jacobsite (manganese ferrite) by r2SCAN+U → E$_{f}$ -1.83 eV/atom [experiment: formation enthalpy = -293.5 kcal/mol, or -1.818 eV/atom (spinel, 298 K, galvanic cell EMF)]
pseudobrookite ferric titanate (110) surface, top layer 2 O, then O by r2SCAN+U → vertical relaxation of surface oxygen (negative towards the centre of the slab) -0.01 Å
Ga2GeO5 in Pnnm, (101) surface, ending in O over O and GaGe, from the bulk band edges by hybrid DFT (HSE06) → VBM depth below vacuum 8.93 eV
Cu$_{2}$ZrTe$_{3}$ in C2/m, #12, neutral missing tellurium atom, Wyckoff 4i, x = 0.42, y = 0, z = 0.64, tellurium-rich growth by r2SCAN+rVV10 → defect formation enthalpy ΔH$_{f}$ 2.85 eV